Calculated properties

Task: estimate the DFT (PBE) result for tetragonal BaO6RuSnSr in I-4, No. 82.
Answer: V/N 13.7 Å³ per atom